Computed values

| Formula | Functional | Remark | Result |
|---|---|---|---|
| a-In0.19Se0.81 | r2SCAN+rVV10 | a learned potential made the glass; this method failed its lab check; its conductivities tend to be low | AF thermal conductivity at 100 K 0.142 W m-1 K-1; AF thermal conductivity at 150 K 0.149 W m-1 K-1; AF thermal conductivity at 200 K 0.152 W m-1 K-1; AF thermal conductivity at 250 K 0.154 W m-1 K-1; AF thermal conductivity at 400 K 0.156 W m-1 K-1; AF thermal conductivity at 500 K 0.156 W m-1 K-1 |
| a-Ge0.12Sb0.48Te0.4 | r2SCAN+rVV10 | a learned potential made the glass; this method failed its lab check; its conductivities tend to be low | AF thermal conductivity at 600 K 0.152 W m-1 K-1 |